Simulation summary

| Formula | Symmetry | Functional | Refractive index | Birefringence |
|---|---|---|---|---|
| ordered CuBTe0.25Se1.75 | No. 1 | HSE06, of the electrons alone, at long wavelengths | 2.794 | 0.081 |